Calculated properties

At the r2SCAN meta-GGA level, an O atom (bonded to 1 In, 1 Ga and 1 Zn at 1.81 to 2.08 Å) in amorphous InGaZnO4 with a low mass density of 5.53 g cm⁻³ (defect-free, quenched sample 6) (remark: such values missed their lab check; a learned potential made the glass) shows a ¹⁷O quadrupole coupling C_Q (eQV_zz/h) of 3.97 MHz and a η (EFG) of 0.56.